First-principles data

one-shot HSE06 on r²SCAN+rVV10 orbitals and geometries run on substrate-free alpha-Al2O3 film (R-3c corundum) with (0001) orientation and 7 layers of cations, hkl in the 4.8 × 4.8 × 13.0 Å setting, 2×2 supercell, unpassivated, 1 Sc-substituted Al sites per 78 Å² cell, dopants in the centre of the film (remark: not checked against measurements) finished: solution energy (taking up bixbyite Sc2O3 and giving off corundum) = 1.059 eV per Sc
r²SCAN+rVV10 run on hydroxylated rutile SnO2(110) with 4.7 terminal OH and 4.7 bridging OH per nm², reaction O-H* + Sn(OMe)4 → O-Sn(OMe)3* + MeOH (first ligand exchange), slab model with a 1.29 nm² lateral cell (remark: other bonds change too; sensitive to the slab's thickness) finished: length of the new Sn-O bond in the product = 2.01 Å
DFT (r2SCAN) run on hexagonal La2O3 (P-3m1), Y on La's site next to Zr on La's site, in its lowest form at each charge (remark: not checked against measurements) finished: relaxation volume (charge -1, Fermi level at the valence band top) = -7.3 Å³, relaxation volume (charge -1, Fermi level at the conduction band bottom) = -7.6 Å³, slope of the formation energy with tensile biaxial strain in the (001) plane (charge -1, Fermi level at the valence band top) = 99 meV/%, slope of the formation energy with tensile strain under uniaxial stress along [100] (charge -1, Fermi level at the valence band top, minimum over orientations) = -42 meV/%, slope of the formation energy with tensile strain under uniaxial stress along [100] (charge -1, Fermi level at the valence band top, maximum over orientations) = 49 meV/%
DFT-PBEsol run on a 6-atom Mn cluster on monolayer WS2, lowest form found, unreacted with the surface (remark: the same calculation in r2SCAN+rVV10 missed its lab check) finished: binding energy per atom against isolated adatoms (positive if bound) = 1.22 eV, energy to detach one atom as an isolated adatom = 1.95 eV
RPBE run on Co (P63/mmc), C_i migration, ferromagnetic, at the maximum-energy saddle for hopping within the (001) plane, C surrounded by 6 Co (remark: rough, from a coarse k-mesh) finished: relaxation volume = 8.2 Å³
r²SCAN on HSE06 geometries run on 3C-SiC (F-43m), W on Si's site, 3C polytype, charge +1, spin 1/2, about D2d symmetry, nucleus: Si with 4 C at 1.88 to 1.89 Å, 6.18 Å from the atom with the most spin, mean of 8 alike finished: net spin on the atom (in its Voronoi cell) = 0.001 electrons
DFT (r2SCAN) run on amorphous InGaZnO4 of low density (5.24 g/cm³), In atom (neighbours O at 2.11, 2.11, 2.12, 2.24 and 2.39 Å; nearest metal Ga at 2.87 Å; 4.89 Å from the defect) at an O vacancy holding one H (charge 0; as H on metal; the missing O was bonded to 1 In, 1 Ga and 1 Zn; nearest metals In at 1.5 Å, Ga at 1.8 Å, Zn at 2.2 Å, Zn at 3.4 Å and Zn at 3.5 Å) (remark: not checked against measurements; a learned potential made the glass; this method's Ga and In couplings were 30 to 70% too small in two measured radicals; the isotropic part lacks core polarization; this form is never the stable one in HSE06) finished: isotropic ¹¹⁵In hyperfine coupling = 214 MHz, principal ¹¹⁵In hyperfine value (smallest in size) = 211 MHz, principal ¹¹⁵In hyperfine value (middle in size) = 211 MHz, principal ¹¹⁵In hyperfine value (largest in size) = 220 MHz
LAK on r²SCAN geometries run on a-InGaO (In:Ga = 1:2), Ga atom (bonded to 4 O; 3.57 Å from the defect) at interstitial H (charge -1; as H on metal; nearest metals Ga at 1.8 Å, In at 2.0 Å, In at 2.7 Å, Ga at 3.2 Å and In at 3.4 Å) (remark: such values missed their lab check; a learned potential made the glass; usually not the lowest form at this charge) finished: quadrupole coupling C_Q of ⁷¹Ga = 16.2 MHz
HSE06 on r²SCAN geometries run on Ga2O3 (amorphous), Ga atom (neighbours O at 1.90, 1.92, 1.95 and 2.07 Å; H at 1.60 Å; nearest metal Ga at 2.95 Å; 1.6 Å from the defect) at interstitial H (charge -1; as H on metal; nearest metals Ga at 1.6 Å, Ga at 2.3 Å, Ga at 3.0 Å, Ga at 3.1 Å and Ga at 3.2 Å) (remark: such values missed their lab check; a learned potential made the glass; usually not the lowest form at this charge) finished: quadrupole coupling C_Q of ⁷¹Ga = -20.0 MHz, field-gradient asymmetry η = 0.65
RPBE//rev-vdW-DF2 run on reaction Rh(MeCp)(chd)* + O* → Rh(cyclo[CH2CHCHCHCHCH])(MeCp)* + OH* on Rh(100), chd: 1,3-cyclohexadiene (remark: this method puts whole depositions too far uphill; an adsorbed state has a lower form, perhaps behind a barrier; a bond is so stretched that an adsorbate may be little more than its pieces) finished: reaction energy (each species adsorbed separately) = -1.93 eV
HSE06 on r²SCAN geometries run on a-InGaO (In:Ga = 1:1), O atom (bonded to 1 In and 2 Ga; 3.63 Å from the defect) at an O vacancy holding one H (charge -1; as H on metal; the missing O was bonded to 1 In and 2 Ga; nearest metals Ga at 1.7 Å, In at 2.0 Å, Ga at 3.0 Å, Ga at 3.5 Å and Ga at 3.5 Å) (remark: such values missed their lab check; a learned potential made the glass; it may ionize in a larger cell; metals trap two of the electrons, and in HSE06 such forms are almost never as stable as charge +1; includes a lasting rearrangement of the glass) finished: quadrupole coupling C_Q of ¹⁷O = 4.57 MHz
PBEsol on HSE06 geometries run on monoclinic ZrO2 (P21/c), Mo on Zr's site, charge -1, spin 3/2, about C1 symmetry, nucleus: Mo with 6 O at 2.03 to 2.25 Å, part of the defect and with the most spin (remark: transition-metal guests' couplings missed their lab check; the orbital term is left out, and may be large) finished: isotropic ⁹⁵Mo hyperfine coupling a = 61.1 MHz, axial ⁹⁵Mo hyperfine coupling b (A∥ = a + 2b) = -2.25 MHz
transition-state theory on r²SCAN+rVV10 run on bare Si(100) surface, p(2×2) buckled-dimer reconstruction, reaction H2O → OH* + H* (dissociative adsorption), simulation box cross-sectional area: 1.18 nm2 (remark: this method missed its lab check on barriers; the path was followed in a higher electronic state) finished: log10 of the rate constant of crossing the barrier in s⁻¹ (from the adsorbed state, 100 °C) = 10.3, log10 of the rate constant of crossing the barrier in s⁻¹ (from the adsorbed state, 200 °C) = 10.7, log10 of the rate constant of crossing the barrier in s⁻¹ (from the adsorbed state, 300 °C) = 11.0, log10 of the rate constant of crossing the barrier in s⁻¹ (from the adsorbed state, 400 °C) = 11.2
r²SCAN molecular dynamics run on pristine Pt(111), one impact of a neutral 4 eV Xe atom, incident angle 45° (0° = normal), undeflected path 1.61 Å from one Pt and 0.84 Å from a second, both in the top layer, sample at 0 K, depths referenced to the topmost host atom, negative outward (remark: one trajectory, not a mean) finished: kinetic energy of the slab (at 142.4 fs) = 0.54 eV, kinetic energy of the slab (at 178.4 fs) = 0.57 eV, kinetic energy of the slab (at 244.4 fs) = 0.45 eV, kinetic energy of the slab (at 304.4 fs) = 0.61 eV, kinetic energy of the slab (at 334.4 fs) = 0.64 eV, kinetic energy of the slab (at 394.4 fs) = 0.54 eV
DFT (r2SCAN) run on ZrB2 (P6/mmm), AlB2-type phase, stretched in the [0001] direction under uniaxial stress conditions finished: transverse strain (along [2-1-10], at 30% tensile strain) = -3.3 %, transverse strain (along [2-1-10], at 32.5% tensile strain) = -3.5 %, transverse strain (along [2-1-10], at 35% tensile strain) = -3.6 %, transverse strain (along [2-1-10], at 37.5% tensile strain) = -3.8 %
CCSD(T)//ωB97X-D3(BJ) run on gas-phase proton-transfer reaction SiH(CH3)3 + CH3CH2OH → SiH(CH3)2(OCH2CH3) + CH4 (remark: the same calculation in ωB97M-V missed its lab check on activation energies) finished: activation enthalpy at 298 K (from separated reactants, singlet path) = 175.5 kJ/mol
RPBE ΔSCF on r²SCAN+rVV10 geometries run on Ru(0001), with a full layer of H in fcc hollows, N atom (bonded to 3 C and Al) of intact adsorbed AlH3(NMe3), coverage 0.99 per nm² (remark: not checked against measurements; the hole is probably overscreened in this small cell) finished: core-level N 1s binding-energy shift (relative to N bonded to 3 C and Al in gaseous AlH3(NMe3), after adding the adsorbate-free surface's work function) = -0.42 eV
RPBE//rev-vdW-DF2 run on CH3CCCCH2 on Al/Rh-terminated RhAl(110) with 15.8 preadsorbed Al atoms/nm², slab area 1.01 × 10⁻¹⁴ cm² per cell (remark: the same calculation in rev-vdW-DF2 missed its lab check on clean surfaces; the surface itself rearranges) finished: formation energy (against CH4(g) and H2(g)) = 7.09 eV, change in adsorption energy from the clean surface (positive if weaker) = -0.18 eV
r²SCAN-D4/SMD//B3LYP-D4 run on the aqueous cleavage of the Si-O bond of Si(OH)2F-OSi(OH)3 (a cluster model of SiO2) by acid hydrolysis with H3O⁺, no further explicit waters, etchant at 1 mol/L, associative path (remark: this method missed its lab check; the change with temperature is unreliable; with so few waters the barrier may be far off) finished: log10 of the Eyring rate per bond in s⁻¹ (80 °C, 1 mol/L of etchant) = -1.9, log10 of the Eyring rate per bond in s⁻¹ (160 °C, 1 mol/L of etchant) = 0.4
r²SCAN on HSE06 geometries run on zinc-blende InP, complex formed by N at the P position and a H interstitial defect (N_P–H_i), charge 0, spin 1/2, about C3v symmetry, nucleus: N with 1 H at 1.03 Å and 3 In at 2.23 Å, part of the defect, 3.35 Å from the atom with the most spin (remark: in a test radical the isotropic part was over 25% off the all-electron value) finished: isotropic ¹⁴N hyperfine coupling a = 54.4 MHz, axial ¹⁴N hyperfine coupling b (A∥ = a + 2b) = 3.46 MHz
rev-vdW-DF2 run on surface reaction NH2(ad) → NH(ad) + H(ad) on the Si termination of tetragonal WSi2(112) in the presence of preadsorbed Si (14.5 atoms per nm²), slab area 1.24 × 10⁻¹⁴ cm² per cell (remark: the surface itself rearranges; the layer rearranges into a lower form than its reference; the search may have missed a lower arrangement of the layer) finished: N-H distance in the transition state (breaking bond) = 1.52 Å, magnitude of the transition state's imaginary frequency (rigid slab) = 1185 cm-1, net Bader charge on the adsorbate in the transition state = -1.34 e, zero-point correction to the forward barrier = -0.14 eV
r²SCAN+rVV10 run on β-Si3N4(10-10) with surface densities of 4.5 nm⁻² NH2 and 4.5 nm⁻² NH, following replacement of 3.0 nm⁻² NH2 with Cl, reaction NH2(surface) + HCl(g) → Cl(surface) + NH3(g), periodic surface cell, 1.32 nm² in area (remark: not checked against measurements) finished: mean reaction energy (from zero up to this coverage) = -0.23 eV, mean reaction energy (from 1.5 per nm² up to this coverage) = -0.16 eV
r²SCAN+rVV10 run on pristine Ir(111), band of the symmetric C-H stretch of CH3 bonded to Ir (one mode per cell) at the reacting site before the step Me* → CH2* + H* (earlier: Me is adsorbed alone), computational cell 1.0 nm² in area (remark: such values missed their lab check in r2SCAN+rVV10) finished: harmonic wavenumber = 3003 cm-1, anharmonic wavenumber (Morse estimate) = 2870 cm-1, harmonic wavenumber with D in place of H = 2146 cm-1
HSE06//r²SCAN+rVV10 run on diamond(111), with one H on each top C atom, after adsorbing 13.7 H per nm², periodic surface cell, 0.88 nm² in area (remark: a rebuilt layer, which a real surface needn't reach; r2SCAN+rVV10 missed its lab check on level shifts) finished: shift of the vacuum level from the unmodified surface (against the potential deep in the slab) = -0.04 eV